free-standing (100) slab of polar orthorhombic (Pca21) Hf₀.₅Zr₀.₅O₂ with 6 cation layers, polar direction c, Hf/Zr/Hf/Zr plane sequence, each surface loses 2 O per 26 Å² cell and gains 2 F per O lost by LDA on r²SCAN+rVV10 geometries (remark: not checked against measurements) -> surface energy γ (mean of both faces, relative to the crystal and free HF and H2O at 0 K) -1.15 J/m², relative energy (references: monoclinic P21/c bulk, free HF and free H₂O, 0 K) -262.8 meV per cation, parent bulk phase energy with the monoclinic (P21/c) bulk set to zero 43.3 meV per cation, oxygen-to-fluorine substitution energy of the bare film per O replaced by 2 F (reactant HF, byproduct H₂O, negative if favorable) -2.368 eV, vacuum-level shift on going from the negatively to the positively polarised face -0.10 eV
a bilayer of GaSe-type In2SSe (S-In-In-Se from the bottom) on InSe midway between AbbA BccB and AbbA CaaC stacking, sites lettered from the bottom, anions in capitals, strained to a common lattice by HSE06-D3(BJ) on r²SCAN+rVV10 geometries (remark: not checked against measurements) -> electrostatic potential difference (vacuum above minus vacuum below) 159.5 mV
amorphous In-Ga-Zn oxide (In:Ga:Zn = 2:1:1), O atom (bonded to 1 In, 1 Ga and 2 Zn; 2.94 Å from the defect) at an O vacancy holding one H (charge +1; as H on metal; the missing O was bonded to 3 In and 1 Zn; nearest metals Zn at 1.9 Å, In at 2.1 Å, In at 2.5 Å, In at 2.6 Å and Zn at 3.5 Å) by LAK on r²SCAN geometries (remark: such values missed their lab check; a learned potential made the glass) -> ¹⁷O quadrupolar coupling constant C_Q 2.52 MHz
gas-phase dissociative ionization e⁻ + nBuOH → CH3CH2CH2CH2O⁺ (rearranged) + H + 2 e⁻, parent molecule: 1-butanol by B2GP-PLYP-D3(BJ)//ωB97X-D3(BJ) (remark: this method's mean absolute error is over its lab check's limit) -> minimum energy thermochemically required for the reaction at 0 K 10.36 eV
Si(111) surface with each topmost Si atom bonded to one H atom, etch step (*Si)GeH2Cl + HCl(g) → *SiH + GeH2Cl2(g) (HCl breaking the last Ge-Si back bond), A_cell = 1.15 nm² by RPBE//r²SCAN+rVV10 (remark: r2SCAN+rVV10 missed its lab check on barriers) -> activation energy from the adsorbed state 2.00 eV, TS energy relative to isolated reactants 1.99 eV, reverse barrier from the adsorbed products 2.32 eV
interstitial H in amorphous In-Ga-Zn oxide (In:Ga:Zn = 3:1:1), charge -1, with H bonded to In at 1.91 Å, In at 1.92 Å, and 2.32 Å from the nearest O by r2SCAN (remark: a learned potential made the glass; this method's wavenumbers just missed their lab check) -> frequency of the highest harmonic H mode 1270 cm^-1, Bader charge of H -0.42 e
12.5 cat.% La + 6.25 cat.% Ti co-doped tetragonal HfO₂ (P42/nmc) with compensating O vacancies on 3.12% of O sites, stress-free, Hf₂₆La₄Ti₂O₆₂ SQS supercell, one configuration by r²SCAN+rVV10 (remark: not checked against measurements; the tetragonal cell is distorted, and is tetragonal only on average) -> calculated band gap (counting any defect levels) 3.52 eV
the gas-phase dissociative ionization e⁻ + Et2O → CH3CH2OCH2⁺ + CH3 + 2 e⁻, parent molecule: diethyl ether by PBE0-D3(BJ)//ωB97X-D3(BJ) -> minimum energy thermochemically required for the reaction at 0 K 10.46 eV
beta-trisilicon tetranitride [P6₃/m], Sc at the Si position, -1 charge state, 1 × 10²⁰ defects per cm³, excluding scattering by free carriers, isotropic average by HSE06 (partly with r²SCAN force constants) + T-matrix and Boltzmann transport (remark: the same calculation in r2SCAN missed its lab check on dopants that give free carriers; the defect's scattering is probably a little low; this method makes the pure crystal's conductivity far too high) -> κ_lat(200 K) 114 W m⁻¹ K⁻¹, κ_lat(400 K) 64.6 W m⁻¹ K⁻¹, κ_lat(600 K) 46.9 W m⁻¹ K⁻¹
wurtzite AlN [P63mc], Ga on Al's site next to a vacancy of N, charge +1 by r2SCAN (remark: the vacancy's electrons may be shared out unevenly) -> average Bader charge of 2 Al atoms 2.4 Å from the defect center 2.15 e, average Bader charge of 3 N atoms 2.4 Å from the defect center -2.19 e, Bader charge on a single Al atom at 2.5 Å from the defect centre 2.23 e, Bader charge on a single N atom at 2.9 Å from the defect centre -2.41 e, Bader charge on a single Al atom at 2.9 Å from the defect centre 2.41 e, average Bader charge of 2 N atoms 3.2 Å from the defect center -2.41 e
loss of Cl⁻ from NiCl(OH) on gas-phase electron attachment to leave neutral Ni(OH) by ωB97M-V//ωB97X-D3(BJ) (remark: not checked against measurements) -> minimum energy thermochemically required for the reaction at 0 K 0.61 eV
hexagonal La2O3 [P-3m1], vacancy of O, on the O site with 4 La neighbours at a mean 2.39 Å, net spin 0 μB at charge +2 and 1 μB at charge +1, in a metastable form at charge +1 by r2SCAN (remark: from an extrapolated curve; such barriers missed their lab check, and real ones can be far lower) -> Eb,n (classical, CC diagram, q = +2 before capture) 0.01 eV